Computed values

Task: estimate the r2SCAN+rVV10 result for ZnMe2 adsorbed on amorphous HfO2 with 6.7 OH per nm² (not dissociated, surface concentration 0.84E14 cm-2) (remark: one small patch, and a learned potential made the glass).
Answer: shortest bond from adsorbate Zn to surface Hf 3.20 Å and largest change in Zn-C bond length on adsorption 0.046 Å